According to r²SCAN+rVV10, C$_{11}$H$_{11}$ClN$_{2}$O$_{6}$S [P-1] has an E$_{f}$ of -0.17 eV/atom.
According to r²SCAN, C$_{2}$NO$_{3}$Zr$_{6}$ [C2/m] has a stiffness matrix element C$_{44}$ of 132 GPa, a stiffness matrix element C$_{55}$ of 130 GPa, a stiffness matrix element C$_{66}$ of 117 GPa, a stiffness matrix element C$_{15}$ of -31.4 GPa, a stiffness matrix element C$_{25}$ of 30.4 GPa and a stiffness matrix element C$_{35}$ of 1.5 GPa.